Q: What does transition-state theory on rev-vdW-DF2//r2SCAN+rVV10 give for the reaction O-V(NMe2)3* + H2O + H2O → O-V(NMe2)2(OH)* + HNMe2 + H2O (co-reactant's ligand exchange; following O-H* + V(NMe2)4 → O-V(NMe2)3* + HNMe2; the grafted V is bonded to one O of the surface) on α-cristobalite SiO₂(101) with 4.9 Q3 silanols (single Si-OH) per nm² (surface cell area 1.63 nm²) (remark: r2SCAN+rVV10 missed its lab check on barriers; the products lie above the transition state; the reference surface isn't in its lowest form; the reference surface relaxed to a lower form)?
A: The log k (base 10, s⁻¹) referenced to the adsorbed state, T = 100 °C is 6.5, the log k (base 10, s⁻¹) referenced to the adsorbed state, T = 200 °C is 7.1, the log k (base 10, s⁻¹) referenced to the adsorbed state, T = 300 °C is 7.5 and the log k (base 10, s⁻¹) referenced to the adsorbed state, T = 400 °C is 7.8.